DFT results

formula, space group, case, method, remark, result
CNNb2, "P3m1, No. 156", -, r²SCAN, -, density of states within about 0.4 eV of the Fermi energy 0.384 states/eV per atom
Al3As2Sb, P3m1, -, GGA-PBE, -, calculated energy gap 0.81 eV
Sb4SeTe5, "C2/m, No. 12", -, GGA-PBEsol, -, formation enthalpy -0.15 eV per atom
Al2O3, R3m, "Pb substituting for Al (6-fold site), 1 in 14", r²SCAN, -, unit-cell parameter a 3.060 Å; lattice constant c 17.43 Å; average distance from the dopant site to its 6 nearest neighbors 2.285 Å; volume change per atom 4.338 %
AsB3GaN3, "Cm, No. 8", "free-standing 2D crystal, 1L nanosheet", PBE+D3(BJ), -, me* 0.63 m_0
lithium silver palladium hydride (LiAg3Pd2H4), "Amm2, No. 38", -, GGA-PBE, doubtful: it relaxed to a cell whose proportions differ from the given one's by over 8%, formation enthalpy -0.04 eV per atom
R8 Ge, -, -, rev-vdW-DF2, -, density of states within about 0.4 eV of the Fermi energy 0.171 states/eV per atom
IrCu intermetallic, "P4/mmm, No. 123", "(110) face, film thickness 7.5 Å", GGA-PBE, -, calculated energy gap 0.00 eV
NaCl-type BiSc, -, "(110) face, film thickness 8.4 Å", PET-OMAD-S (machine-learned potential), -, E_surf 0.98 J/m²
sodium lithium silver iodide (NaLiAg6I8), "F-43m, No. 216", -, GGA-PBEsol, -, V/N 34.7 Å³ per atom
WZ AlAs, -, "(10-10) face, film thickness 10.5 Å", PET-OMat-S (machine-learned potential), -, E_surf 0.63 J/m²
Hf3GeSi4O16, P1, -, GGA-PBE, doubtful: it includes the strain energy of another functional's geometry, formation enthalpy -2.79 eV per atom
cesium rubidium tantalum oxide (CsRb2TaO8), "I-42m, No. 121", -, MACE-MPA-0 (machine-learned potential), -, elastic stiffness c44 14.09 GPa; Γ-point frequency of the computational cell's topmost phonon branch 828.8 1/cm; excess enthalpy over a mechanical mixture of I-42m Rb3TaO8 and I-42m Cs3TaO8 1.857 meV atom⁻¹; Poisson's ratio from the Hill-averaged bulk and shear moduli 0.309; polycrystalline longitudinal sound velocity 3.672 km s⁻¹; transverse sound velocity vt of the polycrystalline aggregate 1.930 km s⁻¹
Si-II, -, "(001) face, film thickness 7.2 Å", r²SCAN, doubtful, density of states within about 0.2 eV of the Fermi energy 0.366 states/eV per atom
ZrNCl, -, "S substituting for Cl in a sheet, 1 in 8", GGA-PBEsol, "doubtful: the moment doesn't fit the electron count, so bands are partly filled on this k-mesh", net μ_spin per cell 0.778 Bohr magnetons; highest spin moment of any atom 0.417 Bohr magnetons
indium aluminum arsenide (In2Al3As5), "Imm2, No. 44", "(100) face, film thickness 8.3 Å", MS2, doubtful: it includes the strain energy of another functional's geometry, E_surf 0.72 J/m²
calcium nitride (Ca2N), "R-3m, No. 166", "(11-20) face, film thickness 9.0 Å", PBE+D3(BJ), -, calculated energy gap 0.00 eV
normal spinel Ga2MgO4, -, -, PBE0@PBE, -, calculated energy gap 5.45 eV
C40 NbSi2, -, "(0001) face, film thickness 4.4 Å", GGA-PBEsol, -, mean nearest-neighbour distance 2.563 Å; film thickness (nucleus to nucleus) 2.295 Å; smallest interatomic separation 2.563 Å
GeSi, "Imm2, No. 44", "(110) face, d_slab = 10.3 Å, hydrogen termination", r²SCAN, -, ionization potential (IP) 4.58 eV
Mo2S3Se, "P3m1, No. 156", "neutral molybdenum-site vacancy (next to 6 S), relative to the pure elements, supercell of 24 atoms", LDA, doubtful: it includes the strain energy of another functional's geometry, energy of formation 7.11 eV
FeCoNi, P3m1, "(11-20) surface, 8.0 Å film", GGA-PBE, -, mean nearest-neighbour distance 2.394 Å; film thickness (nucleus to nucleus) 6.028 Å; smallest interatomic separation 2.364 Å
cadmium zinc sulfide (CdZnS2), "P3m1, No. 156", "gold replacing cadmium (site 1 of 2), 12.5% Au-doped", GGA-PBEsol, "doubtful: the moment doesn't fit the electron count, so bands are partly filled on this k-mesh", net μ_spin per cell 0.558 Bohr magnetons; highest spin moment of any atom 0.134 Bohr magnetons
Bi2Sb2S3Te3, Cm, "sheet, 2 layers", HSE06@PBE, -, calculated lowest direct bandgap 0.810 eV